{"compound": "clean Ge(100)-p(2×2) with buckled dimers", "system": "surface Ge atom (bonded to 3 Ge, and to C of the adsorbate; 0.4 Å below the adsorbate-free surface's top heavy atom) beside reacted ZnEt2 (split into C2H5Zn (on Ge) and C2H5 (on Ge)), coverage 0.78 × 10¹⁴ cm⁻²", "method": "PBEsol ΔSCF on r2SCAN+rVV10 geometries", "remark": "its lab check passed, but had no case like this; a 3p hole stands in for the 3d one; other products may be lower", "Ge 3d5/2 core-electron binding energy (CEBE) from the adsorbate-free substrate's vacuum level on a scale anchored to one measured line [eV]": 33.95, "binding energy offset of the germanium 3d5/2 photoemission peak from the substrate's own peak [eV]": 0.12}